First-principles data

Si(111):H with one H per top Si, etch step (*Si)GeHF2 → *SiF + GeHF(g) (GeHF leaving), lateral cell area of 1.15 nm²; transition-state theory on ωB97M-V//r²SCAN+rVV10 with a CCSD(T) cluster correction (remark: r2SCAN+rVV10 missed its lab check on barriers); log10 of the rate constant of the barrier-crossing step at 25 °C, with k in s⁻¹: -11.4; log10 of the rate constant of the barrier-crossing step at 250 °C, with k in s⁻¹: -0.9; log10 of the rate constant of the barrier-crossing step at 600 °C, with k in s⁻¹: 4.6